Calculated properties

## orthorhombic AlZnAsO (space group Pca2_1, orthorhombic)
r2SCAN+rVV10 results
computed Eg: 1.10 eV

## BaNa2Y (space group P4/mmm)
DFT (PBEsol) results
polarization-averaged intraband plasma energy: 2.946 eV
intraband plasma frequency ωp (E ∥ ab): 3.271 eV
Drude plasma frequency for light polarized along c: 2.153 eV
⟨ρλ⟩ (orientational average): 18.13 10⁻¹⁶ Ω m²
ab-plane ρ × λ: 14.78 10⁻¹⁶ Ω m²
ρλ figure of merit for c-axis transport: 33.17 10⁻¹⁶ Ω m²

## ScInSSe (space group R3m)
RPA@r2SCAN results
remark: doubtful: it includes the strain energy of another functional's geometry
E_form: -1.45 eV atom⁻¹

## trigonal Ga2SbN2As (space group P3m1, trigonal), on the lattice of Ga2AlN2As
hybrid DFT (HSE06) results
computed Eg: 0.00 eV